DFT results

Formula & System & Theory & Result \\
\hline
first-order saddle point on the gas-phase protolysis pathway from PtCl2(CO)2 + H2O2 to Pt(OOH)Cl(CO)2 + HCl & along the singlet reaction coordinate & ωB97X-D3(BJ) & forming H–Cl bond length 2.07 Å; Mayer bond order of the incipient H···Cl bond 0.15 \\
the reactant complex of the gas-phase protolysis RuCl2(CO)3 + HCOOH → Ru(HCOO)Cl(CO)3 + HCl & singlet & ωB97X-D3(BJ) & r(H–Cl) for the bond made in the reaction 2.00 Å; MBO of the H–Cl bond that forms in the reaction 0.17 \\